Computed values

When a freestanding sheet of lead(II) iodide (PbI<sub>2</sub>) is calculated with HSEsol, the EA is 3.72 eV.
We ran LAK on neutral V<sub>O</sub> (site 2 of 3) in silicon dioxide (SiO<sub>2</sub>) (P-1) (periodic cell with 36 atoms) and found that its theoretical largest spacing between adjacent energy levels near the Fermi level is 5.992 eV and its theoretical HOMO-LUMO gap is 5.992 eV. Experiment gives undoped SiO2 (amorphous, fused silica) a band gap of 9.0 eV (298 K).
When the L12 Ni<sub>3</sub>Cu(111) surface (4.0 Å thick layer) is calculated with DFT (PBEsol), the mean nearest-neighbor separation is 2.396 angstrom, the distance between the top and bottom atomic planes of the slab is 2.211 angstrom and the shortest interatomic distance d<sub>min</sub> is 2.372 angstrom.
When the ordered CuCl<sub>0.5</sub>I<sub>0.5</sub>(010) surface (Pmc2<sub>1</sub>) (7.0 Å thick layer) is calculated with DFT (PBE), the ionization potential is 4.82 eV.
When the ordered In<sub>0.5</sub>Al<sub>0.5</sub>As<sub>0.5</sub>Sb<sub>0.5</sub>(11-20) surface (R3m) (7.9 Å thick layer) is calculated with DFT (PBE), the theoretical band-gap energy is 0.00 eV.
When GeHfSiN<sub>4</sub> (Pm) is calculated with PET-OMAD-S (machine-learned potential), the VRH shear modulus G is 55.93 GPa, the Young's modulus (Voigt–Reuss–Hill average) is 152.4 GPa, the ω<sub>max</sub>(Γ) of the simulation cell is 968.2 cm^-1, the isotropic Poisson ratio (VRH) is 0.362, the longitudinal wave velocity of the polycrystalline aggregate is 6.482 km s⁻¹ and the transverse wave speed c<sub>T</sub> in a polycrystalline solid is 3.014 km s⁻¹.
When ordered BaZr<sub>0.5</sub>Ti<sub>0.5</sub>O<sub>3</sub> (Fm-3m) is calculated with DFT-LDA, the Debye temperature derived from elastic moduli is 587.6 K.
We ran LDA+U on TiHfPbSrO<sub>6</sub> (Pmmm) and found that its mean atomic volume is 12.6 A^3/atom.
When WMo2CrN4 (P3m1) is calculated with r2SCAN meta-GGA (remark: doubtful), the near-Fermi-level density of states (DOS, window half-width ≈ 0.4 eV) is 0.534 states/eV per atom.
We ran PET-MAD-S 1.6 (machine-learned potential) on neutral Al<sub>Ir</sub> in IrAl (R-3m) (Al-rich environment, 32 atoms per supercell) and found that its formation enthalpy is -0.24 eV.
We ran PBE+D3(BJ) on F<sub>S</sub> in ordered W<sub>0.5</sub>Mo<sub>0.5</sub>OS (P-6m2) (on 1 of 8 sublattice sites) and found that its substitutional energy is -0.73 eV.
When neutral V<sub>Zr</sub> in TaZrC<sub>2</sub> (R-3m) (periodic cell with 28 atoms) is calculated with DFT (PBEsol), the near-Fermi-level density of states (DOS, window half-width ≈ 0.4 eV) is 0.228 states/eV per atom.
When ordered AlAs<sub>0.875</sub>Sb<sub>0.125</sub> (Pm) is calculated with r2SCAN meta-GGA, the theoretical largest spacing between adjacent energy levels near the Fermi level is 1.633 eV and the theoretical HOMO-LUMO gap is 1.633 eV.
When the rocksalt zirconium mononitride(001) surface (15.9 Å thick layer) is calculated with DFT (PBEsol), the E<sub>vac</sub> − E<sub>F</sub> is 2.37 eV. In experiments on ZrN (Fm-3m), the work function is 3.9 eV.
When the (100) surface of WP2 (C2/m) (11.1 Å film) is calculated with vdW-DF2, the E<sub>vac</sub> − E<sub>F</sub> is 4.67 eV.
When a sheet of ZrNCl (R-3m) (1 layer) is calculated with DFT-LDA, the m<sub>h</sub>* (harmonic average over directions) is 3.557 mₑ.